- Ba₂HgAsBi (space group Cmc2₁), (110) facet, 9.2 Å slab: LDA (remark: doubtful: it includes the strain energy of another functional's geometry) surface energy 0.70 J/m²
- Co2Ni2Cu (space group P-3m1), (10-10) surface, 8.5 Å film: HSE06 (remark: doubtful: it includes the strain energy of another functional's geometry) surface energy 1.70 J/m²
- ordered In₀.₂₅Al₀.₇₅P₀.₅Sb₀.₅ (space group P3m1), (112̄0) facet, 8.3 Å slab: SCAN+rVV10 (remark: doubtful: it includes the strain energy of another functional's geometry) surface energy 0.67 J/m²
- Ti₄MoN₄ (space group I4/m), (100) facet, 9.9 Å slab: PET-MAD-S 1.6 (machine-learned potential) surface energy 2.50 J/m²